Computed values

InGaZnO4 in a low-density amorphous state at 5.24 g/cm³, O atom (bonded to 1 Ga and 2 Zn; 3.47 Å from the defect) at an O vacancy (charge 0; the missing O was bonded to 1 In, 2 Ga and 1 Zn; nearest metals Zn at 1.7 Å, Ga at 1.8 Å, Ga at 1.9 Å, In at 2.5 Å and Zn at 3.7 Å) by LAK on r2SCAN geometries (remark: such values missed their lab check; a learned potential made the glass) -> C_Q(¹⁷O) 3.63 MHz